Computed values

| Compound | Symmetry | Functional | F_vib(50 K) [meV per atom] | F_vib(100 K) [meV per atom] | F_vib(200 K) [meV per atom] | F_vib(298 K) [meV per atom] | F_vib(600 K) [meV per atom] | F_vib(1000 K) [meV per atom] |
|---|---|---|---|---|---|---|---|---|
| MgSO3·6H2O | R3, No. 146 | r²SCAN+rVV10 | 200 | 199 | 193 | 182 | 126 | 12 |
| Ti-Cu-Sn compound TiCuSn | P6_3mc, No. 186 | r2SCAN | 29 | 25 | 6 | -25 | -162 | -402 |
| NiCo(TeO3)2 | C2 | r²SCAN+U | 61 | 59 | 47 | 27 | -71 | -257 |
| perovskite SrIrO3 | Pnma | r2SCAN | 55 | 53 | 41 | 20 | -80 | -270 |
| Gd6BiO12 (gadolinium bismuth oxide) | R-3, No. 148 | r2SCAN | 53 | 51 | 39 | 19 | -82 | -273 |
| BaMgMnTe3 (barium magnesium manganese telluride) | Cmcm, No. 63 | r²SCAN+rVV10 | 19 | 12 | -17 | -57 | -225 | -507 |
| PtGeSeS2 | C2/m | r²SCAN+rVV10 | 39 | 35 | 18 | -9 | -134 | -357 |
| NbRhGe | F-43m | r2SCAN | 36 | 33 | 18 | -7 | -127 | -345 |